Calculated properties

Q: What does WC give for the CrCo₂Ge (110) surface (Fm3̄m) (slab thickness = 8.0 Å) (remark: doubtful: it includes the strain energy of another functional's geometry)?
A: The surface energy γ is 2.27 J/m2.

Q: What does PET-OMAD-S (machine-learned potential) give for the Sc₂SbS (112̄0) surface (R3m) (slab thickness = 3.7 Å)?
A: The surface energy γ is 0.93 J/m2.

Task: estimate the PET-OMat-S (machine-learned potential) result for the neutral manganese vacancy in Sc₂Mn₃Al (R3̄m) (supercell size: 24 atoms, reference: pure elements).
Answer: defect formation energy 1.94 eV

Q: What does r²SCAN give for VPd₂NiGe₂ (P4̄m2)?
A: The cell parameter a is 3.625 Å and the lattice parameter c is 6.622 Å.

Task: estimate the optB88-vdW result for nitrogen-site oxygen (site 3 of 4) in Y₆ScInN₈ (P2/m) (1/16 substitution) (remark: doubtful: it includes the strain energy of another functional's geometry).
Answer: energy of substitution -2.84 eV

Task: estimate the PBEsol result for nitrogen-site oxygen (site 2 of 3) in YScInN₃ (Imm2) (1/15 substitution).
Answer: cell parameter a 3.299 Å, unit cell dimension b 4.690 Å, lattice parameter c 9.856 Å, doped-site bond distance d_avg, averaged over the 6 nearest neighbours 2.388 Å and volume change per atom -0.080 %

Task: estimate the r²SCAN result for Co₃NiGe₈ (C2).
Answer: density of states N(E) averaged over approximately EF ± 0.4 eV 0.304 states/eV per atom

Task: estimate the PBEsol+DMFT result for a (0001) film of Co₃Pd (roughly 8 Å in thickness, outermost Pd sites occupied by Ni).
Answer: largest screened d-shell local moment in the paramagnetic phase 1.421 μB, largest instantaneous d-shell magnetic moment 1.821 μB and quasiparticle mass enhancement factor m*/mb 3.560

Task: estimate the LDA result for the neutral cadmium vacancy (site 2 of 5) in Cd₇HgS₇Se (Cm) (supercell size: 32 atoms, reference: pure elements) (remark: doubtful: it includes the strain energy of another functional's geometry).
Answer: defect formation energy 4.00 eV

In experiments on Li2O (Fm-3m), the band gap is 8.0 eV (single crystal).
Q: What does DD-r²SCANH give for Li2O (Pnma)?
A: The calculated widest gap in the density of states around EF is 9.443 eV and the calculated energy of the lowest unoccupied state relative to the highest occupied state is 9.443 eV.

Q: What does PBEsol give for iron-site silver (site 2 of 5) in Fe₅Co₂Ni (R3m) (1/20 substitution)?
A: The density of states N(E) averaged over approximately EF ± 0.4 eV is 0.983 states/eV per atom, the spin polarization near the Fermi level is -47.82 %, the M_tot per cell is 65.46 μB and the largest local magnetic moment (spin contribution) is 2.679 μB.

Task: estimate the r²SCAN result for a neutral iridium antisite on the bismuth site in IrBiO₄ (P1̄) (simulation box of 36 atoms).
Answer: average nearest-neighbor outward relaxation at the defect site -0.045 Å and maximum atomic displacement in the host lattice 0.286 Å